DFT results

WC gives Ac1 Br2 I1 (Cmcm) (uniaxial [010] strain of +3%, laterally clamped) a calculated band-gap energy of 2.75 eV.
DFT-r2SCAN gives La2Se3S (Imm2) a highest phonon frequency at q = 0 for the cell used in the calculation of 400.6 cm^-1 and a mixing enthalpy with respect to Immm LaSe$_{2}$ and Immm LaS$_{2}$ of 28.44 meV per atom.
DFT-HSE06 predicts that Ag2 Sr1 Y1 (Fm$\bar{3}$m) has a V/N of 26.9 Å3/atom.
r2SCAN0 gives Cu2Ga2Se3Te (C2) a calculated smallest direct gap of 2.180 eV.
DFT-PBEsol predicts that Cs1 K1 O2 Pd1 (C2/m) has a lattice constant a of 9.741 Å, a lattice parameter b of 6.115 Å, a c lattice constant of 6.369 Å, a crystallographic density D$_{x}$ of 5.739 g cm⁻³, an average nearest-neighbor distance of 2.374 Å and a conventional unit cell angle β of 108.7 °.
r2SCAN+SOC predicts that Ag4 Sc1 Y1 (C2/m) (+0.5% (010) biaxial strain) has a DOS within ~0.2 eV of E$_{F}$ of 0.382 states/eV per atom, an energy difference ΔE with respect to the unstrained lattice of 0.328 meV per atom and a mean biaxial stress (tension positive) of 0.563 GPa.
SOGGA predicts that Ba1 Mg1 Pd2 (R$\bar{3}$m) (remark: without LO-TO splitting) has a maximum zone-center phonon frequency (no LO-TO splitting) of 291 cm^-1.
LDA+SOC gives C1 Hf1 Ni1 (P$\bar{6}$2m) (remark: doubtful: the average over energy may be far from the value at the Fermi level itself, and can even change the other way) a DOS within ~0.2 eV of E$_{F}$ of 0.286 states/eV per atom.
DFT-HSE06 predicts that K3Bi3Te2SSe3 (Cm) (remark: doubtful: it includes the strain energy of another functional's geometry) has a mixing enthalpy with respect to R3m KBiSSe and R3m KBiTeSe of 15.12 meV per atom.
r2SCAN+SOC gives ordered PbSe$_{0.5}$S$_{0.5}$ (C2/m) (remark: doubtful: it includes the strain energy of another functional's geometry) a ΔH$_{f}$ of -0.62 eV per atom.
WC predicts that Mg1 Ni1 Ru1 Zr1 (F$\bar{4}$3m) (in the ZrRuNiIn lattice) (remark: doubtful) has a largest local magnetic moment (spin contribution) of 0.000 Bohr magnetons.
DFT-r2SCAN predicts that LaLu3N2Se2F2 (Cm) has a V/N of 18.9 Å3/atom.